Calculated properties

NaNpMo2O8 [I-4] by r²SCAN → sizes of spin moments (with spin-orbit coupling, Np) 3.23 μB
tetragonal SrMg2Ag2 [I4/mmm] by r²SCAN → plasma frequency 5.70 eV, rms Fermi velocity 7.47 ×10⁵ m/s, resistivity times mean free path 12.8 ×10⁻¹⁶ Ω m², lowest plasma frequency 5.34 eV, highest plasma frequency 5.88 eV, resistivity times mean free path along best axis 11.9 ×10⁻¹⁶ Ω m²
triclinic Ta4CoRh5 [P-1] by r²SCAN → resistivity times mean free path along worst axis 24.0 ×10⁻¹⁶ Ω m²
Au4BiSb [Amm2] by r²SCAN (remark: elastically unstable) → density 13.4 g/cm³